Simulation summary

DFT (r2SCAN) predicts that a (100) slab of erlichmanite (OsS$_2$) (top layer S, then Os, from the bulk band edges) has an ionisation energy of 5.19 eV.
hybrid DFT (HSE06) gives a (101)-oriented tetragonal Sr$_3$Cu$_2$Sc$_2$O$_5$S$_2$ surface (space group I4/mmm) (top layer S, then Cu, from the bulk band edges) an ionisation energy of 4.10 eV.
hybrid DFT (HSE06) predicts that a (010)-oriented monoclinic BaMgMnF$_7$ surface (space group P2$_1$/c) (top layer F, then F (out of 3 F), 2 F (out of 3 F) and Mg, from the bulk band edges) has an ionisation energy of 9.39 eV.
hybrid DFT (HSE06) gives a (001)-oriented tetragonal Zn$_2$GeSiP$_4$ surface (space group I$\bar{4}$) (top layer a half layer of ZnGe, then 2 P, from the bulk band edges) an ionisation energy of 4.88 eV.
hybrid DFT (HSE06) gives a (100)-oriented cubic Si(CN$_2$)$_2$ surface (space group Pn$\bar{3}$m) (top layer a half layer of Si, then 2 N, from the bulk band edges) an ionisation energy of 8.29 eV.
DFT (r2SCAN) gives the (010) surface of RuSbTe (space group P21) (ending in Sb over Ru, from the bulk band edges) an ionisation energy of 5.06 eV.
r2SCAN+U predicts that a (010)-oriented monoclinic VSiO$_3$ surface (space group C2/c) (top layer VO$_2$, then VSi$_2$O$_2$, from the bulk band edges) has an ionisation energy of 4.06 eV.
DFT (r2SCAN) predicts that a (101)-oriented tetragonal CaMnSn surface (space group P4/nmm) (top layer Ca, then Mn, from the bulk band edges) has an ionisation energy of 2.47 eV.